DFT results

InGaP2 (P3m1), neutral P-on-In antisite, 36-atom cell
functional: hybrid DFT (HSE06)
theoretical gap between filled and empty levels: 0.719 eV

Fe (1 1 1) surface (Fm-3m, cubic), 13.8 Å thick layer
functional: SCAN
remark: doubtful
density of states within about 0.2 eV of the Fermi level: 1.711 states/eV per atom